First-principles data

amorphous InGaZnO4, O atom (bonded to 1 In and 2 Ga; 3.42 Å from the defect) at interstitial H (charge +1; as a hydroxyl; nearest metals Ga at 2.5 Å, In at 2.6 Å, In at 2.8 Å, Zn at 2.8 Å and Ga at 2.8 Å); r2SCAN meta-GGA (remark: not checked against measurements; a learned potential made the glass; without the cell's charged background, about 0.2 eV higher per unit of positive charge; with the core hole its sign may differ); initial-state O 1s binding-energy shift (relative to its element's mean in the defect-free film): 0.06 eV; initial-state O 1s binding-energy shift (relative to the same atom without the defect): 0.14 eV